{"compound": "Ti2PS10", "space_group": "P21212", "method": "r2SCAN+rVV10", "E_above_hull [meV atom⁻¹]": 8, "cohesive energy [eV atom⁻¹]": 4.16, "ρ [g/cm^3]": 2.39}
{"compound": "BaSrZn₄", "space_group": "Imm2", "method": "r2SCAN", "rigidity modulus [GPa]": 10.7, "Young's modulus [GPa]": 29.3, "Poisson's coefficient ν": 0.36, "ρ [g/cm^3]": 5.46, "incompressibility K [GPa]": 35.1, "universal anisotropy index A^U": 1.2}
{"compound": "BiNiTeO6", "space_group": "P-31c", "method": "r2SCAN+U", "bismuth electric field gradient (V_zz) [×10²¹ V/m²]": -9.78, "electric field gradient asymmetry η at the bismuth nucleus": 0.00, "magnitude of C_Q(Bi) [MHz]": 99.8, "highest nuclear quadrupole resonance frequency of bismuth [MHz]": 16.6, "nickel electric field gradient (V_zz) [×10²¹ V/m²]": -0.08, "electric field gradient asymmetry η at the nickel nucleus": 0.00}
{"compound": "C₃₂H₃₆Al₂Cl₂CrN₂S₂", "space_group": "P1̄", "method": "r2SCAN+rVV10", "onset of opposite-spin states below the top of the valence band [eV]": 0.02, "opposite-spin conduction band edge above the CBM [eV]": 0.73}
{"compound": "ZrNiSi", "space_group": "P2₁/m", "method": "r2SCAN", "atomic volume [Å³/atom]": 14.8}
{"compound": "Sr₂YPd₄Ga₃", "space_group": "P4̄m2", "method": "r2SCAN", "(ρλ)_max (worst transport axis) [×10⁻¹⁶ Ω m²]": 37.7}
{"compound": "MgPtAl4", "space_group": "Cmcm", "method": "r2SCAN", "reflectivity for light of wavelength 450 nm [%]": 68, "reflectivity for light of wavelength 550 nm [%]": 70, "reflectivity for light of wavelength 633 nm [%]": 67, "reflectivity for light of wavelength 650 nm [%]": 67}
{"compound": "Zr3RhAl3Ge2", "space_group": "P-62m", "method": "r2SCAN", "interband ε_2 at 0.5 eV": 54, "interband ε_2 at 0.75 eV": 37, "interband ε_2 at 1 eV": 29, "interband ε_2 at 1.25 eV": 20, "interband ε_2 at 1.5 eV": 21, "interband ε_2 at 2 eV": 22}
{"compound": "TiMoGaC", "space_group": "P6̄m2", "method": "r2SCAN", "mean net atomic charge of Ti from Bader analysis [e]": 1.49, "mean net atomic charge of Mo from Bader analysis [e]": 0.86, "mean net atomic charge of Ga from Bader analysis [e]": -0.63, "mean net atomic charge of C from Bader analysis [e]": -1.73}
{"compound": "TiS₂", "space_group": "P6₃mc", "method": "r2SCAN+rVV10", "mean net atomic charge of Ti from Bader analysis [e]": 1.86, "mean net atomic charge of S from Bader analysis [e]": -0.93}
{"compound": "Ca₃Y₃AgS₈", "space_group": "R3̄m", "method": "r2SCAN", "bandgap pressure coefficient α_P [meV/GPa]": -38.2, "calculated slope of E_g versus the natural logarithm of volume [eV]": 2.52, "calculated direct-gap volume deformation potential a_V [eV]": 2.28, "incompressibility K [GPa]": 66.0}
{"compound": "Mg₃Rh₂Ag₂", "space_group": "Cmmm", "method": "r2SCAN", "mean net atomic charge of Mg from Bader analysis [e]": 1.58, "mean net atomic charge of Rh from Bader analysis [e]": -1.79, "mean net atomic charge of Ag from Bader analysis [e]": -0.57}
{"compound": "CaTiTeO₆", "space_group": "P312", "method": "HSE06", "calculated band gap E_g [eV]": 4.29}
{"compound": "DyFe2B2", "space_group": "I4/mmm", "method": "r2SCAN", "rigidity modulus [GPa]": 86.7, "Young's modulus [GPa]": 217, "Poisson's coefficient ν": 0.25, "ρ [g/cm^3]": 8.32, "incompressibility K [GPa]": 132, "universal anisotropy index A^U": 2.8}
{"compound": "MnPd6Zn", "space_group": "P4/mmm", "method": "r2SCAN", "d_NN(Pd–Pd) [Å]": 2.74, "shortest Pd–Zn bond length [Å]": 2.74, "shortest Mn–Pd bond length [Å]": 2.75}
{"compound": "GdY₁₅O₂₄", "space_group": "C2", "method": "r2SCAN", "bandgap pressure coefficient α_P [meV/GPa]": 19.7, "calculated slope of E_g versus the natural logarithm of volume [eV]": -2.92, "calculated direct-gap volume deformation potential a_V [eV]": -3.31, "slope of ln(magnetic moment) vs. ln(volume)": 0.01, "incompressibility K [GPa]": 149}